Simulation summary

## cubic NaBaLaWO$_6$ (F$\bar{4}$3m)
DD-PBE0 results
calculated energy gap: 4.35 eV

## monoclinic In$_4$S$_5$Te (C2/m)
PBEsol results
B$_0$: 48 GPa